Computed values

crystal	symmetry	case	method	remark	result
α-cristobalite SiO2(101) with 4.9 single silanols per nm²	-	reaction O-Si(OEt)3* + H2 → O-SiH(OEt)2* + EtOH (co-reactant's ligand exchange; following O-H* + Si(OEt)4 → O-Si(OEt)3* + EtOH; the grafted Si is bonded to one O of the surface), 1.63 nm² cell	r2SCAN+rVV10	charges from the smooth valence density	q$_{Bader}$(reacting Si) at the TS 3.17 e; q$_{Bader}$(reacting O) at the TS -1.33 e
bixbyite In$_{2}$O$_{3}$	Ia$\bar{3}$	Ga$_{In}$-Ga$_{In}$ pair, charge +1, spin 1/2, on the In site with 6 O at a mean 2.18 Å and the In site with 6 O at a mean 2.19 Å, about C1 symmetry, nucleus: Ga with 5 O at 1.90 to 2.06 Å, part of the defect, 2.75 Å from the atom with the most spin	HSE06 hybrid DFT	-	net spin within the atom's Voronoi cell -0.006 electrons; site-projected net spin of s character (PAW sphere) -0.002 electrons; l = 1 component of the spin population in the atom's PAW sphere -0.004 electrons
wurtzite AlN	-	Al$_{N}$ center, spin magnetic moments of 1 and 0 μB in charge states -1 and -2, respectively	HISS	such values missed their lab check	vertical photoluminescence energy for electron capture at charge -1 0.66 eV; E$_{opt}$ (vertical), electron photoionization to the conduction band from charge -2 2.09 eV; E$_{em}$ for hole capture at q = -2 (vertical, if radiative) 4.53 eV; E$_{opt}$ (vertical), hole photoionization to the valence band from charge -1 5.95 eV
gaseous InHF	-	name: fluorohydridoindium	binary-encounter-Bethe (BEB) theory on G0W0 levels//ωB97X-D3(BJ)	not checked against measurements	electron-impact TICS at 10 eV 0.124 Å²; electron-impact TICS at 12 eV 0.335 Å²; electron-impact TICS at 15 eV 0.919 Å²; electron-impact TICS at 20 eV 2.07 Å²; electron-impact TICS at 30 eV 3.65 Å²; electron-impact TICS at 50 eV 5.31 Å²
the reaction CCH2NH2* → CCHNH2* + H* on Co/Si-terminated CoSi2(110)	-	-	harmonic transition-state theory on RPBE//rev-vdW-DF2	-	log10 of the forward rate coefficient in s⁻¹ at 200 °C 5.4; log10 of the forward rate coefficient in s⁻¹ at 300 °C 6.9; log10 of the forward rate coefficient in s⁻¹ at 400 °C 7.9; log10 k$_{b}$ (s⁻¹ per site, unit coverages) at 300 °C 5.2
Re	P63/mmc	Ca migration by the vacancy mechanism, on Re's site, paired with a vacancy of Re	RPBE on r2SCAN geometries	the same calculation in r2SCAN missed its lab check on differences between solutes; may not be converged with the cell's size	activation energy of diffusion with equilibrium vacancies 3.85 eV; extrinsic diffusion activation energy (fixed vacancy concentration) 0.72 eV
reaction Al(CH3CH(CH2)CH3)3* → Al(CH3CH(CH2)CH3)2* + CH3CH(CH2)CH3* on Al-terminated RuAl(100) precovered with 6.2 CO per nm²	-	simulation cell of 1.61 nm² in the surface plane	r2SCAN+rVV10//rev-vdW-DF2	the same calculation in rev-vdW-DF2 missed its lab check on clean surfaces' barriers; the layer rearranges into a higher form than its reference, and a lower one may exist; an adsorbed state may be short-lived; the barrier may be far too high, as the path may not begin at the reactant's lowest pose; only an estimate, as no saddle converged	forward barrier E$_{a}$,fwd, referenced to the adsorbed reactant 1.35 eV
single W atom adsorbed on a pseudomorphic Ru bilayer on Rh(111)	-	-	DFT (PBEsol)	the added element's arrangement is assumed	nearest-neighbor Ru distance at the lowest-energy site 2.34 angstrom; Δz from the clean surface's topmost atom, at the most stable binding site 1.73 angstrom; q$_{Bader}$ at the most stable adsorption site 0.46 e; magnitude of the adatom's Hirshfeld magnetic moment (spin only) at the lowest-energy site 0.00 μ_B; ΔE(hcp − fcc) -0.556 eV
hafnon (HfSiO$_{4}$)	-	Vac$_{Hf}$-F$_{O}$ pair, charge 0, spin 1/2, about C1 symmetry, nucleus: O with 1 Si at 1.61 Å and 2 Hf at 2.13 to 2.27 Å, 2.73 Å from the atom with the most spin	r2SCAN on HSE06 geometries	this charge is never the stable one; the sign means little, as η is near 1	e²qQ/h for ¹⁷O -2.47 MHz
step 1,3-cyclohexadiene* → cyclo[CH$_{2}$CHCHCHCHCH]* + H* on Mo(110) bearing a precoverage of 2.7 CH$_{2}$CHCH$_{2}$ per nm²	-	1.12 nm² cell, chd: 1,3-cyclohexadiene	harmonic transition-state theory on optB88-vdW//rev-vdW-DF2	the same calculation in rev-vdW-DF2 missed its lab check on clean surfaces' barriers; the layer rearranges into a higher form than its reference, and a lower one may exist; may be too fast, as any rise to the separated fragments isn't counted	log10 of the forward rate coefficient in s⁻¹ at 200 °C 11.4; log10 of the forward rate coefficient in s⁻¹ at 300 °C 11.7; log10 of the forward rate coefficient in s⁻¹ at 400 °C 11.9
pristine palladium (111) substrate	-	O atom (bonded to H and C, and to Pd of the surface) of intact adsorbed EtOH, adsorption density 0.95 nm⁻²	RPBE ΔSCF on r2SCAN+rVV10 geometries	not checked against measurements	core-level O 1s binding-energy shift (relative to O bonded to H and C in gaseous EtOH, after adding the adsorbate-free surface's work function) -1.33 eV
amorphous In-Ga-Zn oxide (In:Ga:Zn = 3:2:1)	-	In atom (bonded to 5 O and 1 H; to 6 O without the defect; 2.17 Å from the defect) at interstitial H (charge -1; as H on metal; nearest metals In at 1.8 Å, In at 2.2 Å, Zn at 2.8 Å, In at 3.2 Å and Ga at 3.4 Å)	HSE06 on r2SCAN geometries	such values missed their lab check, which had only other elements; a learned potential made the glass; usually not the lowest form at this charge	quadrupole coupling constant C_Q of ¹¹⁵In -291 MHz
amorphous In-Ga-Zn oxide (In:Ga:Zn = 5:1:6)	-	O atom (bonded to 1 In, 1 Ga and 2 Zn; 2.96 Å from the defect) at interstitial H (charge +1; as a hydroxyl; nearest metals In at 2.4 Å, Zn at 2.5 Å, In at 2.6 Å, In at 2.7 Å and In at 3.0 Å)	r2SCAN meta-GGA	not checked against measurements; a learned potential made the glass; without the cell's charged background, about 0.2 eV higher per unit of positive charge; with the core hole its sign may differ	initial-state O 1s binding energy relative to the average for oxygen in the defect-free film 0.74 eV; initial-state O 1s core-level shift (CLS) from the same atom's binding energy in the pristine structure 0.04 eV
short-circuited TiN(111)/Hf$_{0.5}$Zr$_{0.5}$O$_{2}$(001)/TiN(111) capacitor with a polar Pca2_1 film and Ti-terminated electrodes	-	8 cation planes thick, ordered alloy, rock-salt TiN strained to fit the film, abrupt single-domain model, polarization counted from cubic fluorite, with Nb in place of the metal of the electrode's first plane at its top interface, polarized away from the top interface, at the interface that the polarization points away from	r2SCAN+rVV10	not checked against measurements; the film became distorted at an interface	2D density of Hf(film)···Nb(electrode) close contacts 12.6 per nm²; shortest Hf(film)–Nb(electrode) distance 2.97 angstrom; mean interfacial bond length between film Hf and electrode Nb 3.45 angstrom
pristine aluminum (111) substrate	-	Cl atom (bonded to Si, and to Al of the surface; one of 2 alike) of intact adsorbed SiHCl3, adsorption density 0.91 nm⁻²	RPBE ΔSCF on r2SCAN+rVV10 geometries	not checked against measurements; partly dissociated, with a bond stretched by over 18%; at best metastable, as a reacted form is lower	Cl 2p3/2 BE shift (after adding the work function of the surface without adsorbates, reference: Cl attached to Si in SiHCl$_{3}$ vapor) -3.80 eV
4H-SiC	P6$_{3}$mc	Ga$_{Si}$ center, 4H polytype, charge 0, spin 1/2, on the hexagonal site of Si, about C1 symmetry, nucleus: C with 4 Si at 1.89 to 1.90 Å, 6.27 Å from the atom with the most spin	r2SCAN on HSE06 geometries	-	net spin within the atom's Voronoi cell 0.054 electrons
gaseous ZnCl2	-	name: zinc dichloride	binary-encounter-Bethe (BEB) theory on G0W0 levels//ωB97X-D3(BJ)	not checked against measurements	electron-impact TICS at 12 eV 0.0195 Å²; electron-impact TICS at 15 eV 1.23 Å²; electron-impact TICS at 20 eV 3.39 Å²; electron-impact TICS at 30 eV 6.37 Å²; electron-impact TICS at 50 eV 8.83 Å²; electron-impact TICS at 70 eV 9.37 Å²
tetragonal polymorph of Hf$_{0.5}$Zr$_{0.5}$O$_{2}$ (P42/nmc) with 3.12% of its cation sites taken by Ba and 6.25% by Ta	-	unstressed, disorder represented by a single Zr$_{15}$Hf$_{14}$Ta$_{2}$BaO$_{64}$ quasirandom cell	DFT (PBEsol)	not checked against measurements; the tetragonal cell is distorted, and is tetragonal only on average	average high-frequency dielectric constant ε$_{∞}$ 5.34
β-Si$_{3}$N$_{4}$(0001) with 6.0 NH$_{2}$ and 6.0 NH per nm² after 4.0 NH$_{2}$ per nm² were exchanged for Cl	-	one impact of a neutral 25 eV Ar atom, along the surface normal, aiming point 0.1 Å from the uppermost Si atom, trajectory missing H 0.8 Å above the top by 0.53 Å and N at the top by 0.93 Å, 0 K slab, depth d > 0 below the host's highest atom, d < 0 above it	r2SCAN molecular dynamics	the total energy wasn't well conserved; one trajectory, not a mean	kinetic energy of the target slab 1.2 fs into the simulation 0.00 eV; kinetic energy of the target slab 7.1 fs into the simulation 0.00 eV; kinetic energy of the target slab 13 fs into the simulation 0.03 eV; kinetic energy of the target slab 18.9 fs into the simulation 1.11 eV; kinetic energy of the target slab 24.8 fs into the simulation 4.30 eV; kinetic energy of the target slab 26.3 fs into the simulation 5.30 eV
CH$_{2}$CCHC* on Ir(100)	-	-	optB88-vdW//rev-vdW-DF2	the same calculation in rev-vdW-DF2 missed its lab check	energy of formation from CH$_{4}$(g) and H$_{2}$(g) 3.64 eV
free-standing θ-Al$_{2}$O$_{3}$(010) slab (C2/m) with 10 cation layers	-	Miller indices referred to a 11.8 × 2.9 × 5.6 Å cell, clean surface	r2SCAN+rVV10	not checked against measurements	d_1,2 (cation layers numbered from the surface, mean of both surfaces) 1.654 angstrom
WC	P$\bar{6}$m2	structure type WC, [2$\bar{1}$$\bar{1}$0] tensile test at a constant 8 GPa confining pressure, otherwise relaxed, stress and strain zeroed after hydrostatic loading	r2SCAN meta-GGA	-	W-C bond length (most elongated bond of this type) under a tensile strain of 0% 2.186 angstrom; W-C bond length (most elongated bond of this type) under a tensile strain of 1% 2.191 angstrom; W-C bond length (most elongated bond of this type) under a tensile strain of 2.5% 2.200 angstrom; W-C bond length (most elongated bond of this type) under a tensile strain of 5% 2.216 angstrom; W-C bond length (most elongated bond of this type) under a tensile strain of 7.5% 2.234 angstrom; W-C bond length (most elongated bond of this type) under a tensile strain of 10% 2.252 angstrom
antipolar orthorhombic (Pbca) HfO$_{2}$ doped with 12.5 cat.% La, charge-compensated by oxygen vacancies on 3.12% of the O sites	-	coherent with the (111) plane of the polar phase at +2% biaxial strain, in its own most stable orientation, one SQS supercell (Hf$_{28}$La$_{4}$O$_{62}$)	r2SCAN meta-GGA	not checked against measurements	min(a$_{pc}$, b$_{pc}$, c$_{pc}$) 5.123 angstrom; median of the three pseudocubic lattice parameters 5.199 angstrom; length of the longest pseudocubic cell edge 5.318 angstrom
a-In-Ga-O (cation ratio In:Ga = 1:2)	-	Ga atom (bonded to 5 O; 3.86 Å from the defect) at an O vacancy (charge 0; the missing O was bonded to 3 Ga; nearest metals Ga at 1.5 Å, In at 2.2 Å, Ga at 2.8 Å, Ga at 2.9 Å and Ga at 3.4 Å)	r2SCAN meta-GGA	not checked against measurements; a learned potential made the glass; with the core hole its sign may differ	initial-state Ga 1s binding energy relative to the average for gallium in the defect-free film -0.09 eV; initial-state Ga 1s core-level shift (CLS) from the same atom's binding energy in the pristine structure 0.04 eV
defect complex V_O + 2 F near the heterointerface of an amorphous Al$_{2}$O$_{3}$ film on amorphous SiO$_{2}$	-	1.7 Å into the a-SiO$_{2}$ from interface 1	HSE06 hybrid DFT	one site in one model	total spin magnetization in charge state +1 1 μ_B; Hirshfeld spin population of the most spin-polarized atom, O, charge state +1 0.69 μ_B
second transition state in the aqueous cleavage of the Ge-Ge bond of GeH2-Ge on an edge of a ten-atom cage cut from germanium and capped with H, as on a (100) face (a cluster model of germanium) by OH⁻	-	3 further explicit waters, etchant at 1 mol/L, direct path with no adduct; at this point: H transfer	ωB97M-V/SMD//B3LYP-D4	-	IAO charge on the central Ge atom 0.69 e; IAO charge q(Ge) of the leaving atom -0.12 e
bare rutile SnO2(110)	-	etch step PF3(g) → F (on 1 Sn) + PF2 (on 1 O and 1 Sn) (PF3 breaking its P-F bond), 1.29 nm² cell	r2SCAN+rVV10	sensitive to the slab's thickness; so low a frequency is only rough	lower-bound value of the transition structure's imaginary frequency 172 cm-1
Si	Fd-3m	Zr on Si's site at the perfect 60° dislocation, Burgers vector 1/2⟨110⟩, line along ⟨110⟩, glide plane (111), core structure: glide set, with a 5/7 ring and its core atoms paired along the line, one defect per 15.4 Å of line	dielectric-dependent r2SCAN hybrid on r2SCAN geometries	the same calculation in r2SCAN missed its lab check	dislocation binding energy of the defect with charge 0, positive if attractive 1.68 eV
free-standing ZrO$_{2}$ slab (parent phase: polar orthorhombic Pca21, orientation: (101), cation layers: 8)	-	1 adsorbed H$_{2}$O per face in a 37 Å² cell, negative face given 1 H⁺ taken from the positive face, polar direction c	r2SCAN+rVV10	not checked against measurements; the bare film is only metastable	change in total energy per cell when the adsorbate-free film takes up H$_{2}$O (negative if stabilizing) -5.211 eV
a free-standing (0001) film of 7 cation layers cut from wurtzite (P63mc) AlN	-	2×2 cell, with 3 × (OH⁻ added on the positive face and H⁺ added on the negative face), doped with 1 Lu for Al per 33 Å² cell, dopants in the outermost cation layer at the polarization's positive face	r2SCAN+rVV10	not checked against measurements; includes a lasting rearrangement of the host	mean Lu ECoN 5.4; mean Lu bond distance 2.281 angstrom; mean net atomic charge of Lu from Bader analysis 2.03 e; mean bond-vector change far from the dopant atoms 0.00 angstrom
wurtzite GaN	P63mc	Cd on Ga's site next to Sn on Ga's site, charge 0, atom: Cd with 4 N at 2.16 to 2.21 Å, part of the defect	HSE06 ΔSCF on r2SCAN geometries	such values missed their lab check, which had only other elements	Cd 3d BE shift referenced to the cadmium-on-gallium defect with charge -1 0.47 eV
a-In-Ga-O (cation ratio In:Ga = 3:1)	-	O atom (neighbours In at 2.07 Å (which has 4 O), Ga at 2.11 Å (6 O), In at 2.17 Å (6 O), In at 2.21 Å (5 O)), non-defective cell, melt-quench realization 7, spectrum broadened by 1 eV, photon energies calibrated using the experimental ZnO peak	LAK with a full core hole on r2SCAN geometries	such values missed their lab check; a learned potential made the glass	leading-edge position of the O K-edge XAS at σ$_{abs}$ = 0.25 Mb 531.75 eV; O K-edge XAS centroid (528–548 eV) 538.31 eV; photon energy of the 1st of 4 absorption maxima at the oxygen K edge 533.7 eV; O K-edge photoabsorption peak location (no. 2 of 4) 535.7 eV; hν at O K-edge XAS peak 3 of 4 538.8 eV; energy of the 4th of 4 peaks in the oxygen K-edge X-ray absorption spectrum 543.6 eV